First-principles data

* thortveitite-type indium germanate in C2/m, no. 12, -1% uniaxial strain along [010]: PBEsol (remark: without LO-TO splitting) top zone-centre optical mode 978 cm-1